Simulation summary

- triclinic Al4Ga4NP7 (P1): HSE06 hybrid DFT computed widest gap near the Fermi level 1.005 eV, computed gap between filled and empty levels 1.005 eV